Calculated properties

r²SCAN run on rhombohedral C1 Mg1 N2 (space group R3̄m), partner: Ag(111) finished: W_adh with Ag(111) (DFT, r²SCAN) = 0.26 J m-2, r2SCAN wetting ratio with Ag(111) = 0.14, r2SCAN interface energy with Ag(111) = 1.19 J m-2
r²SCAN run on K2Ca(SeO3)2 (space group R-3m), partner: Ag(111) finished: W_adh with Ag(111) (DFT, r²SCAN) = 0.07 J m-2, r2SCAN wetting ratio with Ag(111) = 0.04, r2SCAN interface energy with Ag(111) = 1.09 J m-2
r²SCAN run on orthorhombic zinc scandium oxide ZnSc₂O₄ (space group Pnma) finished: W_adh with Ag(111) (DFT, r²SCAN) = 0.52 J m-2
r²SCAN run on orthorhombic Ga1 N1 O2 Zn2 (space group Cmc2₁), partner: Ag(111), face: (0 1 0) finished: W_adh with Ag(111) (DFT, r²SCAN) = 0.96 J m-2
r²SCAN run on rhombohedral Al2 O7 Sb2 Sr1 (space group R32), partner: Ag(111), face: (0 0 1) finished: W_adh with Ag(111) (DFT, r²SCAN) = 0.25 J m-2, r2SCAN wetting ratio with Ag(111) = 0.14, r2SCAN interface energy with Ag(111) = 1.40 J m-2
r²SCAN run on tetragonal copper zinc aluminum selenide CuZn₂AlSe₄ (space group I4̄2m) finished: W_adh with Ag(111) (DFT, r²SCAN) = 0.53 J m-2, r2SCAN interface energy with Ag(111) = 0.86 J m-2, r2SCAN wetting ratio with Ag(111) = 0.29
r²SCAN run on tetragonal tantalum niobium oxide TaNbO₄ (space group I4₁), partner: Ag(111) finished: W_adh with Ag(111) (DFT, r²SCAN) = 0.27 J m-2
r²SCAN run on tetragonal copper tantalum niobium telluride Cu₆TaNbTe₈ (space group P4̄m2) finished: W_adh with Ag(111) (DFT, r²SCAN) = 0.60 J m-2, r2SCAN interface energy with Ag(111) = 0.71 J m-2, r2SCAN wetting ratio with Ag(111) = 0.33